Calculated properties

NbW2CN2 (space group #187), -2.4% biaxial strain in the (0001) plane, other dimensions held / PET-OMAD-S (machine-learned potential) / energy relative to the unstrained cell 31.10 meV/atom / mean in-plane stress, positive in tension -21.21 GPa
ordered AlP0.2As0.8 (space group #160), -1% biaxial strain in the (0001) plane / PET-OMat-S (machine-learned potential) / energy relative to the unstrained cell 2.305 meV/atom / mean in-plane stress, positive in tension -1.629 GPa
Co2Ni3Cu2 (space group #160), -2% biaxial strain in the (0001) plane / MACE-MPA-0 (machine-learned potential) / energy relative to the unstrained cell 12.48 meV/atom / mean in-plane stress, positive in tension -9.427 GPa
WMoS3Se (space group #156), -2.25% biaxial strain in the (0001) plane / GFN1-xTB (tight binding) (remark: doubtful: it relaxed to a cell whose proportions differ from the given one's by over 8%) / energy relative to the unstrained cell 11.93 meV/atom / mean in-plane stress, positive in tension -4.986 GPa
monoclinic caesium dihydrogen phosphate (space group #11), +2.25% shear strain between [001] and [010] / SevenNet-0 (machine-learned potential) / energy relative to the unstrained cell -1.533 meV/atom / shear stress -0.083 GPa
B1 potassium fluoride, +1% uniaxial strain along [111] / CHGNet 0.3.0 (machine-learned potential) / energy relative to the unstrained cell 0.145 meV/atom / uniaxial stress, positive in tension 0.248 GPa
SnSi4Ge5 (space group Cm), +1.5% uniaxial strain along [001] / SevenNet-l3i5 (machine-learned potential) / energy relative to the unstrained cell 1.495 meV/atom / uniaxial stress, positive in tension 1.393 GPa
Ga2TeSe (space group R-3m), +2% biaxial strain in the (11-20) plane, other dimensions held / PET-OMat-S (machine-learned potential) / energy relative to the unstrained cell 5.914 meV/atom / mean in-plane stress, positive in tension 1.981 GPa